Simulation summary

PET-OMat-S (machine-learned potential) predicts that NbP (Fm3̄m) has a Debye temperature from elastic wave velocities of 465.5 K. PBE+U predicts that Sc2BiFeO6 (Cm) (-2% biaxial strain in the (001) plane) has a highest spin moment of any atom of 3.745 μB.